With r²SCAN, we obtain for VSrOF₅ (No. 57) an electrons per atom (filled shells, V 3d) of 2.7, a band centre from the valence band top (filled shells, V 3d) of -3.00 eV, an electrons per atom (filled shells, O 2p) of 4.4, a band centre from the valence band top (filled shells, O 2p) of -1.23 eV, an electrons per atom (filled shells, F 2p) of 5.6 and a band centre from the valence band top (filled shells, F 2p) of -1.99 eV.
Calculations on GaPd₆Fe (No. 123) with r²SCAN yield an electrons per atom (filled shells, Ga 4p) of 2.0 and a band centre from the Fermi level (filled shells, Ga 4p) of -3.90 eV.
With r²SCAN, we obtain for GaMnCu₂S₄ (No. 121) an electrons per atom (filled shells, Cu 3d) of 9.6, a band centre from the Fermi level (filled shells, Cu 3d) of -2.11 eV, an electrons per atom (filled shells, Mn 3d) of 5.3, a band centre from the Fermi level (filled shells, Mn 3d) of -2.97 eV, an electrons per atom (filled shells, Ga 4s) of 1.0 and a band centre from the Fermi level (filled shells, Ga 4s) of -8.51 eV.
With r²SCAN, we obtain for InGaIrO6 (P-31c) an electrons per atom (filled shells, Ga 4p) of 0.7, a band centre from the valence band top (filled shells, Ga 4p) of -4.47 eV, an electrons per atom (filled shells, Ir 5d) of 6.0, a band centre from the valence band top (filled shells, Ir 5d) of -4.84 eV, an electrons per atom (filled shells, O 2p) of 4.8 and a band centre from the valence band top (filled shells, O 2p) of -3.24 eV.
Calculations on GaAu₈Sc₂ (No. 71) with r²SCAN yield an electrons per atom (filled shells, Sc 3d) of 1.9, a band centre from the Fermi level (filled shells, Sc 3d) of -2.90 eV, an electrons per atom (filled shells, Au 5d) of 9.7, a band centre from the Fermi level (filled shells, Au 5d) of -4.87 eV, an electrons per atom (filled shells, Ga 4s) of 1.4 and a band centre from the Fermi level (filled shells, Ga 4s) of -7.32 eV.
Calculations on Li4SnS4 (Pnma) with r²SCAN yield an electrons per atom (filled shells, Sn 5s) of 1.1, a band centre from the valence band top (filled shells, Sn 5s) of -7.73 eV, an electrons per atom (filled shells, Sn 5p) of 2.0, an electrons per atom (filled shells, S 3p) of 5.0 and a band centre from the valence band top (filled shells, S 3p) of -1.45 eV.
With r²SCAN, we obtain for Ag₂Cs₃HP₄O₁₄ (No. 2) an electrons per atom (filled shells, Cs 5p) of 6.0, a band centre from the valence band top (filled shells, Cs 5p) of -6.36 eV, an electrons per atom (filled shells, Ag 4d) of 9.4, a band centre from the valence band top (filled shells, Ag 4d) of -2.88 eV, an electrons per atom (filled shells, H 1s) of 0.4 and a band centre from the valence band top (filled shells, H 1s) of -8.50 eV.
Calculations on Sc3IrCu2 (P-3m1) with r²SCAN yield an electrons per atom (filled shells, Sc 3d) of 1.9, a band centre from the Fermi level (filled shells, Sc 3d) of -2.29 eV, an electrons per atom (filled shells, Ir 5d) of 8.1, a band centre from the Fermi level (filled shells, Ir 5d) of -2.98 eV, an electrons per atom (filled shells, Cu 3d) of 9.7 and a band centre from the Fermi level (filled shells, Cu 3d) of -3.34 eV.
Calculations on Np₂BiTl₃S₆ (No. 12) with r2SCAN+rVV10 yield an electrons per atom (filled shells, Np 6d) of 1.9, an electrons per atom (filled shells, Np 5f) of 4.2, a band centre from the valence band top (filled shells, Np 5f) of -0.55 eV, an electrons per atom (filled shells, S 3p) of 4.6 and a band centre from the valence band top (filled shells, S 3p) of -3.31 eV.
With r²SCAN, we obtain for MgPbTeO₆ (No. 163) an electrons per atom (filled shells, Te 5p) of 1.2, a band centre from the valence band top (filled shells, Te 5p) of -5.04 eV, an electrons per atom (filled shells, O 2p) of 5.0 and a band centre from the valence band top (filled shells, O 2p) of -2.22 eV.
With r²SCAN, we obtain for OsPtRbO₆ (No. 74) an electrons per atom (filled shells, Rb 4p) of 6.0, a band centre from the Fermi level (filled shells, Rb 4p) of -9.86 eV, an electrons per atom (filled shells, Pt 5d) of 7.5, a band centre from the Fermi level (filled shells, Pt 5d) of -4.31 eV, an electrons per atom (filled shells, Os 5d) of 5.0 and a band centre from the Fermi level (filled shells, Os 5d) of -5.81 eV.
With r²SCAN, we obtain for Sr2Rh6As5 (I4/mmm) an electrons per atom (filled shells, Rh 4d) of 8.3, a band centre from the Fermi level (filled shells, Rh 4d) of -3.10 eV, an electrons per atom (filled shells, As 4s) of 1.7, a band centre from the Fermi level (filled shells, As 4s) of -12.12 eV, an electrons per atom (filled shells, As 4p) of 3.7 and a band centre from the Fermi level (filled shells, As 4p) of -4.51 eV.
With r²SCAN, we obtain for La2PtAu3Ga4 (P-4m2) an electrons per atom (filled shells, Au 5d) of 9.5, a band centre from the Fermi level (filled shells, Au 5d) of -5.31 eV, an electrons per atom (filled shells, Ga 4s) of 1.2, a band centre from the Fermi level (filled shells, Ga 4s) of -6.67 eV, an electrons per atom (filled shells, Ga 4p) of 2.3 and a band centre from the Fermi level (filled shells, Ga 4p) of -3.14 eV.
Calculations on SrGeBi (No. 63) with r2SCAN+rVV10 yield an electrons per atom (filled shells, Ge 4s) of 1.6, a band centre from the Fermi level (filled shells, Ge 4s) of -8.20 eV, an electrons per atom (filled shells, Ge 4p) of 3.3, a band centre from the Fermi level (filled shells, Ge 4p) of -2.34 eV, an electrons per atom (filled shells, Bi 6s) of 1.9 and a band centre from the Fermi level (filled shells, Bi 6s) of -10.86 eV.
With r²SCAN, we obtain for GaFeMn₁₄ (No. 65) an electrons per atom (filled shells, Ga 4p) of 3.1 and a band centre from the Fermi level (filled shells, Ga 4p) of -3.50 eV.
Calculations on C₁₀H₁₂I₈N₂Te (No. 15) with r2SCAN+rVV10 yield an electrons per atom (filled shells, C 2p) of 2.6, a band centre from the valence band top (filled shells, C 2p) of -5.55 eV, an electrons per atom (filled shells, H 1s) of 0.6, a band centre from the valence band top (filled shells, H 1s) of -6.61 eV, an electrons per atom (filled shells, N 2p) of 2.8 and a band centre from the valence band top (filled shells, N 2p) of -7.00 eV.
Calculations on PtNi₂Co (No. 119) with r²SCAN yield an electrons per atom (filled shells, Co 3d) of 7.7, a band centre from the Fermi level (filled shells, Co 3d) of -2.69 eV, an electrons per atom (filled shells, Ni 3d) of 8.8, a band centre from the Fermi level (filled shells, Ni 3d) of -2.19 eV, an electrons per atom (filled shells, Pt 5d) of 9.0 and a band centre from the Fermi level (filled shells, Pt 5d) of -4.10 eV.
Calculations on Sn₄Pd₃TiLa₂ (No. 115) with r²SCAN yield an electrons per atom (filled shells, La 5d) of 2.0, a band centre from the Fermi level (filled shells, La 5d) of -2.18 eV, an electrons per atom (filled shells, La 4f) of 0.2, a band centre from the Fermi level (filled shells, La 4f) of -1.46 eV, an electrons per atom (filled shells, Ti 3d) of 2.7 and a band centre from the Fermi level (filled shells, Ti 3d) of -1.22 eV.
With r²SCAN, we obtain for Al₆PdCa₂ (No. 164) an electrons per atom (filled shells, Pd 4d) of 9.4, a band centre from the Fermi level (filled shells, Pd 4d) of -3.77 eV, an electrons per atom (filled shells, Al 3p) of 2.4 and a band centre from the Fermi level (filled shells, Al 3p) of -3.10 eV.
Calculations on NbV3Mo4 (P4/mmm) with r²SCAN yield an electrons per atom (filled shells, Nb 4d) of 4.3, a band centre from the Fermi level (filled shells, Nb 4d) of -2.29 eV, an electrons per atom (filled shells, V 3d) of 3.8, a band centre from the Fermi level (filled shells, V 3d) of -1.57 eV, an electrons per atom (filled shells, Mo 4d) of 5.3 and a band centre from the Fermi level (filled shells, Mo 4d) of -2.11 eV.
Calculations on RhAuSn4 (P4/mmm) with r²SCAN yield an electrons per atom (filled shells, Sn 5p) of 2.5 and a band centre from the Fermi level (filled shells, Sn 5p) of -3.80 eV.
Calculations on Rh2AuGa2 (P4/mbm) with r²SCAN yield an electrons per atom (filled shells, Rh 4d) of 8.5, a band centre from the Fermi level (filled shells, Rh 4d) of -2.39 eV, an electrons per atom (filled shells, Au 5d) of 9.7, a band centre from the Fermi level (filled shells, Au 5d) of -4.53 eV, an electrons per atom (filled shells, Ga 4s) of 1.1 and a band centre from the Fermi level (filled shells, Ga 4s) of -7.47 eV.
Calculations on Sn2Si2O7 (P-1) with r²SCAN yield an electrons per atom (filled shells, Sn 5s) of 1.2, a band centre from the valence band top (filled shells, Sn 5s) of -4.84 eV, an electrons per atom (filled shells, Sn 5p) of 0.9, a band centre from the valence band top (filled shells, Sn 5p) of -5.02 eV, an electrons per atom (filled shells, Si 3p) of 0.9 and a band centre from the valence band top (filled shells, Si 3p) of -5.77 eV.
With r2SCAN+U, we obtain for NiGa2SnO6 (R3) an electrons per atom (filled shells, Ni 3d) of 8.2, a band centre from the valence band top (filled shells, Ni 3d) of -2.13 eV, an electrons per atom (filled shells, Ga 4s) of 0.5, a band centre from the valence band top (filled shells, Ga 4s) of -6.00 eV, an electrons per atom (filled shells, Ga 4p) of 0.7 and a band centre from the valence band top (filled shells, Ga 4p) of -3.96 eV.